Calculated properties

Crystal & Case & Method & Remark & Singlet–triplet electronic energy gap (ES − ET) [eV] \\
\hline
gaseous Cu(Me-amd)2⁺ & triplet, cation of: bis(N,N'-dimethylacetamidinato)copper & B2GP-PLYP-D3(BJ)//ωB97X-D3(BJ) & the singlet is spin-contaminated, so the true gap is probably about twice this; a ground state's spin is unsure & 0.10 \\